DFT results

ωB97X-D3(BJ) gives the TiHBr3···AlH2Br product complex formed by gas-phase ligand exchange between TiBr4 and AlH3 (calculated as a singlet) an entropy at 298 K and 1 bar relative to the separated reactants of -126.8 J/(mol K), a Ti-Al distance (additional bond between the two reactants) of 2.92 Å, a Ti-Al Mayer bond order (additional bond between the two reactants) of 0.26, a Ti-H distance (additional bond between the two reactants) of 1.79 Å, a Ti-H Mayer bond order (additional bond between the two reactants) of 0.52 and a Br-Al distance (additional bond between the two reactants) of 2.38 Å.

RPBE//rev-vdW-DF2 gives C6H6 adlayer on the Al-terminated Al3Ti (110) facet (slab cell with a surface area of 1.87 nm²) (remark: not checked against measurements) a mean adsorption energy per adsorbate (negative if bound) (0.5 per nm²) of 0.19 eV, a mean adsorption energy per adsorbate (negative if bound) (1.1 per nm²) of 0.21 eV, a mean adsorption energy per adsorbate (negative if bound) (1.6 per nm²) of 0.21 eV and a mean adsorption energy per adsorbate (negative if bound) (2.1 per nm²) of 0.23 eV.

hybrid DFT (HSE06) predicts that a regular Si-Si bond with added 2 F near the interface of nitrided SiO2 on Si(001) (at a depth of 1.2 Å in the Si from interface 1) (remark: one site in one model; not checked against measurements) has a binding energy (positive if bound) relative to 2 free F atoms (charge 0 before and after) of 9.17 eV, a binding energy (positive if bound) relative to 2 free F atoms (Fermi level at the VBM of Si) of 9.17 eV, a binding energy (positive if bound) relative to 2 free F atoms (Fermi level at mid-gap of Si) of 9.17 eV and a binding energy (positive if bound) relative to 2 free F atoms (Fermi level at the CBM of Si) of 9.17 eV.

hybrid DFT (HSE06) gives a substitutional nitrogen impurity (N_O) in an amorphous oxide of In and Zn in the atomic ratio 1:5 (O site originally coordinated by three Zn (1.96, 1.98, 2.00 Å) and one In (2.23 Å), E_F at the CBM, referenced to ½N2 and ½O2) (remark: a learned potential made the glass; not checked against measurements, and a related check on crystals missed; a single hole may be bound too weakly; one site in one model) a formation energy (charge 0) of 4.64 eV.

rev-vdW-DF2 predicts that an ordered monolayer of the alcohol C18H38O (R-OH → RO* + ½ H2, R = octadecyl) on bare W(110) substrate (molecular coverage 3.54 nm⁻², 1 per periodic cell) (remark: this kind of calculation missed its lab check; such changes were mostly too negative) has a change in work function on coating of -1.96 eV.

DFT (r2SCAN) gives Cl on C's site in 4H-SiC (space group P63mc) (on the hexagonal site of C, net spin 1 μB at charge 0 and 0 μB at charge -1) a mass-weighted displacement ΔQ between the charge states (0/-1) of 1.01 amu^½ Å and a largest displacement of an atom between the charge states (0/-1) of 0.13 Å.

B2GP-PLYP-D3(BJ)//ωB97X-D3(BJ) gives the gas-phase dissociative electron attachment e⁻ + SiCl2(NMe2) → SiCl(NMe2) + Cl⁻ (remark: not checked against measurements) a thermochemical threshold energy at 0 K of -0.84 eV.

PBEsol ΔSCF on r2SCAN+rVV10 geometries gives a surface Co atom (bonded to H and 7 Si; 0.5 Å below the adsorbate-free surface's top heavy atom) beside reacted SiHMe3 (split into C3H9Si (on Co) and H (on Co and Si)) on uncovered (111) face of CoSi2 with a terminal silicon–cobalt–silicon trilayer (surface concentration Γ = 0.91 nm⁻²) (remark: its lab check passed, but had no case like this; its calibration, in a metal, may not carry over; other products may be lower) a core-level Co 2p3/2 binding energy (from the Fermi level, calibrated to one measured line) of 778.49 eV.

DFT (LDA) predicts that P21/c ZrO2 co-doped with 6.25% Y and 3.12% Si on the cation sublattice, charge-compensated by vacancies on 1.56% of O sites (0 GPa, Zr29Y2SiO63 quasirandom supercell, single configuration) (remark: not checked against measurements) has an energy relative to the polar Pca21 phase of -23.4 meV per formula unit.

hybrid DFT (HSE06) gives H_i point defect near the interface of a-HfO2 on a-InGaZn4O7 (amorphous InGaZn4O7 layer, 6.4 Å away from interface 2, bonded to 1 oxygen when the charge is +1 and to 1 gallium when it is -1) (remark: one site in one model; one charge is only metastable; this method missed its lab check) a transition level above valence band of amorphous InGaZn4O7 (+1/0) of 5.51 eV, a transition level below conduction band of amorphous InGaZn4O7 (+1/0) of -3.04 eV, a transition level above valence band of amorphous HfO2 (+1/0) of 5.55 eV, a transition level below conduction band of amorphous HfO2 (+1/0) of 0.01 eV, a transition level above valence band of amorphous InGaZn4O7 (+1/-1) of 3.57 eV and a transition level below conduction band of amorphous InGaZn4O7 (+1/-1) of -1.09 eV.

rev-vdW-DF2//r2SCAN+rVV10 predicts that the reaction OH(surface) + 1/2 Cl2(g) → Cl(surface) + 1/2 O2(g) + 1/2 H2(g) on AlN(10-10), with one OH on each top Al and one H on each top N, after replacing 2.2 OH per nm² by Cl (0.93 nm² slab cell) (remark: not checked against measurements; the starting surface has a lower form) has a mean reaction energy (from zero up to this coverage) of 1.42 eV.

r2SCAN+rVV10 gives the reaction BCl3(g) + H* → BCl2* + HCl(g) (exchange with a surface group; the two bonds swap partners) at a surface Si atom at a step's edge on hydrogen-covered silicon (001)-2×1 surface containing nonrebonded SB steps (in-plane supercell area 4.73 nm²) a length of the new B-Si bond in the product of 2.00 Å.

PBE0-D3(BJ) on r2SCAN+rVV10 geometries predicts that the reaction Si-O + HF → Si-F + H-O of one molecule with one Si-O bond in carbon-bridged OSG (SiCOH) with bridging CH2:O = 1:3 (model Si32C16O48H32) (lowest among the bonds of this kind examined) (remark: barely checked against measurements; the glass is a bond-switching model; probably about 0.2 eV too low, to judge by coupled cluster on molecules) has a transition-state energy (relative to the free gas and the empty glass) of 0.53 eV.

DFT (LDA) predicts that m-phase ZrO2 (P21/c) containing yttrium at 3.12% and tantalum at 3.12% of all cations (0 GPa, Zr30YTaO64 quasirandom supercell, single configuration) has a mean static permittivity (at fixed strain) of 19.6, a lowest principal static permittivity (at fixed strain) of 16.0, a middle principal static permittivity (at fixed strain) of 20.5 and a highest principal static permittivity (at fixed strain) of 22.5.

RPBE//rev-vdW-DF2 gives SiI2CH3* → CH3* + SiI2* on Cu(111) (remark: not checked against measurements) a reaction energy (each species adsorbed separately) of 0.07 eV.

DD-PBE0 predicts that a substitutional chlorine impurity (Cl_O) in an amorphous oxide of In and Zn in the atomic ratio 1:3 (O site originally coordinated by three Zn (1.97, 1.99, 2.06 Å) and one In (2.22 Å), E_F at the CBM, referenced to ½Cl2 and ½O2) (remark: a learned potential made the glass; not checked against measurements; one site in one model) has a formation energy (charge +1) of 1.43 eV and a formation energy (charge -1) of 3.81 eV.